CaLa2SnO6 (space group P21/c) was studied in r2SCAN, where its density equals 6.17 g/cm³, its energy above competing phases equals -9 meV/atom and its cohesive energy equals 6.15 eV/atom. Na4Bi2Te (space group I4/mmm) was studied in r2SCAN, where its least plasma energy over polarisations equals 0.23 eV, its share of sunlight that a flat surface absorbs equals 39 %, its plasmonic quality −ε1/ε2 at 633 nm equals 1.83, its reflectance at 633 nm equals 66 % and its transmittance of daylight through a film 10 nm thick equals 89 %. ThSiP4 (space group P21, No. 4) was studied in r2SCAN, where its formation energy equals -0.63 eV per atom. Within r2SCAN+rVV10, InMgCl3 (space group Cmcm, No. 63) is found to have a formation energy of -1.74 eV per atom. Within r2SCAN, Sr3SiO5 (space group P4/ncc) is found to have a hole mass in the heaviest direction of 10.19 mₑ, a holes' distance to the next band at their edge of 0.00 eV, an electrons' least distance to the next band, among the states near their edge of 0.28 eV, a holes' least distance to the next band, among the states near their edge of 0.00 eV, a distance from the electrons' edge to the other spin's of 0.00 eV and a distance from the holes' edge to the other spin's of 0.00 eV. LiAlC2N4 (space group C222, No. 21) was studied in rev-vdW-DF2, where its volume equals 12.6 Å³ per atom. Within rev-vdW-DF2, TaO2I (space group Cmcm) is found to have a calculated band gap of 0.64 eV. YNa3F6 (space group P-1, No. 2) was studied in r2SCAN, where its net magnetic moment equals 0.00 μB per atom.